DFT results

Within PBE+D3(BJ), a sheet of W2MoS3Se3 in Cm (2 layers) (remark: doubtful) is found to have an ionization potential of 4.81 eV.
Within LDA, an atomically thin sheet of tetragonal CuCl in P4_2/ncm (4 layers) is found to have a conduction band minimum below the vacuum level of 3.97 eV.
Within PBE+U, Nb substituting for Mo in MnMoO4 in P2/c (1 in 4) (remark: not the ground state; doubtful) is found to have a total spin moment per cell of 15 μ_B.
orthorhombic CaSnTa2O7 in Imma was studied in PBEsol, where its computed band-gap energy equals 1.01 eV.
monoclinic FeCo5(001) in P2/m (18.1 Å film) was studied in EAM (force field), where its surface energy per unit area equals 1.96 J/m2.
Oxygen on the nitrogen site (next to 3 Hf and 3 Zr) in trigonal HfZr2N3 in P-3m1 (1 in 12) was studied in PBE, where its electronic DOS in a window of about ±0.4 eV centered on the Fermi energy equals 0.324 states/eV per atom.
monoclinic Au3Cd2(001) in C2/m (4.7 Å film) was studied in PBEsol, where its workfunction equals 4.32 eV.
Ge substituting for Sn in SnSiO4 in P-421m (1 in 4) was studied in PBE (remark: doubtful: it includes the strain energy of another functional's geometry), where its substitution energy equals -0.03 eV.